Computed values

BEEF-vdW run on SnTi2 in I4/mmm, (001) facet, 4.5 Å thick finished: WF = 3.45 eV
r²SCAN run on Pd3Ti5 in P4/mmm, (110) facet, 10.2 Å thick finished: WF = 4.07 eV
PBEsol run on Ca8Mg2In in Imm2, (010) surface, 8.8 Å film finished: WF = 2.90 eV
r2SCAN+SOC run on MgIrP in P21/c, (010) surface, 10.3 Å film finished: WF = 4.42 eV